Calculated properties

In$_{4}$SnGeSe$_{8}$ (space group R3m) / r2SCAN+rVV10 (remark: has imaginary modes) / most imaginary phonon frequency: -33 cm^-1 / highest phonon frequency ω$_{max}$: 201 cm^-1
NaCr5Se8 (space group C2/m) / r2SCAN (remark: has imaginary modes) / most imaginary phonon frequency: -75 cm^-1
AuIr(SO4)2 (space group C2/m) / r2SCAN (remark: has imaginary modes) / most imaginary phonon frequency: -114 cm^-1 / highest phonon frequency ω$_{max}$: 1244 cm^-1
Ca$_{5}$Zn$_{3}$ (space group I4/mcm) / r2SCAN (remark: has imaginary modes) / most imaginary phonon frequency: -34 cm^-1 / highest phonon frequency ω$_{max}$: 186 cm^-1
ZrSn2F8 (space group C2/m) / r2SCAN+rVV10 (remark: has imaginary modes) / most imaginary phonon frequency: -19 cm^-1 / highest phonon frequency ω$_{max}$: 593 cm^-1 / highest LO phonon frequency at Γ: 591 cm^-1
YRu$_{3}$Si$_{2}$ (space group P6/mmm) / r2SCAN (remark: has imaginary modes) / most imaginary phonon frequency: -113 cm^-1 / highest phonon frequency ω$_{max}$: 467 cm^-1
TlGaCl$_{4}$ (space group Pnma) / r2SCAN+rVV10 (remark: has imaginary modes) / most imaginary phonon frequency: -22 cm^-1 / highest phonon frequency ω$_{max}$: 401 cm^-1 / highest LO phonon frequency at Γ: 401 cm^-1
Y2Te2Se (space group Ibam) / r2SCAN+rVV10 (remark: has imaginary modes) / most imaginary phonon frequency: -26 cm^-1
NASICON-type LiZr$_{2}$(PO$_{4}$)$_{3}$ (space group R$\bar{3}$c) / r2SCAN (remark: has imaginary modes) / most imaginary phonon frequency: -112 cm^-1 / highest phonon frequency ω$_{max}$: 1244 cm^-1 / highest LO phonon frequency at Γ: 1244 cm^-1
Ac$_{3}$O$_{4}$Br (space group Cmcm) / r2SCAN (remark: has imaginary modes) / most imaginary phonon frequency: -9 cm^-1 / highest phonon frequency ω$_{max}$: 538 cm^-1 / highest LO phonon frequency at Γ: 504 cm^-1
ZrMo2O8 (space group P-31c) / r2SCAN+rVV10 (remark: has imaginary modes) / most imaginary phonon frequency: -21 cm^-1 / highest phonon frequency ω$_{max}$: 1022 cm^-1
Ca3Co2O6 (space group C2/c) / r2SCAN+U (remark: has imaginary modes) / most imaginary phonon frequency: -63 cm^-1 / highest phonon frequency ω$_{max}$: 662 cm^-1
Sr$_{6}$Mg$_{7}$H$_{26}$ (space group C2/m) / r2SCAN (remark: has imaginary modes) / most imaginary phonon frequency: -188 cm^-1 / highest phonon frequency ω$_{max}$: 1513 cm^-1
Cu3RhF8 (space group C222) / r2SCAN (remark: has imaginary modes) / most imaginary phonon frequency: -109 cm^-1
GeSiF$_{6}$ (space group Fmmm) / r2SCAN+rVV10 (remark: has imaginary modes) / most imaginary phonon frequency: -125 cm^-1 / highest phonon frequency ω$_{max}$: 841 cm^-1 / highest LO phonon frequency at Γ: 841 cm^-1
Sc2V2O7 (space group Fd-3m) / r2SCAN+U (remark: has imaginary modes) / most imaginary phonon frequency: -77 cm^-1 / highest phonon frequency ω$_{max}$: 834 cm^-1
PtTeSe$_{4}$ (space group C2/m) / r2SCAN+rVV10 (remark: has imaginary modes) / most imaginary phonon frequency: -11 cm^-1
K2InCl4F (space group P4/mmm) / r2SCAN+rVV10 (remark: has imaginary modes) / most imaginary phonon frequency: -35 cm^-1 / highest phonon frequency ω$_{max}$: 518 cm^-1 / highest LO phonon frequency at Γ: 518 cm^-1
AgFeF$_{4}$ (space group Cmcm) / r2SCAN+U (remark: has imaginary modes) / most imaginary phonon frequency: -64 cm^-1 / highest phonon frequency ω$_{max}$: 606 cm^-1 / highest LO phonon frequency at Γ: 602 cm^-1
CaBiO3 (space group C2/c) / r2SCAN (remark: has imaginary modes) / most imaginary phonon frequency: -18 cm^-1 / highest phonon frequency ω$_{max}$: 598 cm^-1 / highest LO phonon frequency at Γ: 597 cm^-1
BaSbO2F (space group Cmcm) / r2SCAN (remark: has imaginary modes) / most imaginary phonon frequency: -51 cm^-1 / highest phonon frequency ω$_{max}$: 676 cm^-1 / highest LO phonon frequency at Γ: 676 cm^-1
SrMg$_{2}$NiF$_{8}$ (space group Cmmm) / r2SCAN+U (remark: has imaginary modes) / most imaginary phonon frequency: -33 cm^-1 / highest phonon frequency ω$_{max}$: 605 cm^-1 / highest LO phonon frequency at Γ: 605 cm^-1
BeP$_{2}$O$_{6}$ (space group C222$_{1}$) / r2SCAN (remark: has imaginary modes) / most imaginary phonon frequency: -27 cm^-1 / highest phonon frequency ω$_{max}$: 1419 cm^-1 / highest LO phonon frequency at Γ: 1419 cm^-1
InAl2SnS6 (space group C2/c) / r2SCAN (remark: has imaginary modes) / most imaginary phonon frequency: -106 cm^-1
SrPtF6 (space group P-31c) / r2SCAN (remark: has imaginary modes) / most imaginary phonon frequency: -14 cm^-1 / highest phonon frequency ω$_{max}$: 635 cm^-1 / highest LO phonon frequency at Γ: 635 cm^-1
Ag$_{2}$GeO$_{2}$F$_{2}$ (space group C2/m) / r2SCAN (remark: has imaginary modes) / most imaginary phonon frequency: -51 cm^-1 / highest phonon frequency ω$_{max}$: 654 cm^-1
Sb$_{2}$O$_{2}$Se (space group I4/mmm) / r2SCAN (remark: has imaginary modes) / most imaginary phonon frequency: -110 cm^-1
GdTa$_{3}$O$_{9}$ (space group P2$_{1}$/m) / r2SCAN (remark: has imaginary modes) / most imaginary phonon frequency: -45 cm^-1 / highest phonon frequency ω$_{max}$: 962 cm^-1
CaHf2WO8 (space group Cmmm) / r2SCAN (remark: has imaginary modes) / most imaginary phonon frequency: -16 cm^-1 / highest phonon frequency ω$_{max}$: 883 cm^-1
Ca$_{10}$V$_{6}$O$_{25}$ (space group P$\bar{6}$) / r2SCAN (remark: has imaginary modes) / most imaginary phonon frequency: -20 cm^-1 / highest phonon frequency ω$_{max}$: 956 cm^-1
KSe$_{3}$ (space group C2) / r2SCAN+rVV10 (remark: has imaginary modes) / most imaginary phonon frequency: -11 cm^-1 / highest phonon frequency ω$_{max}$: 262 cm^-1 / highest LO phonon frequency at Γ: 261 cm^-1
Ba$_{4}$Nb$_{14}$O$_{23}$ (space group Cmmm) / r2SCAN (remark: has imaginary modes) / most imaginary phonon frequency: -73 cm^-1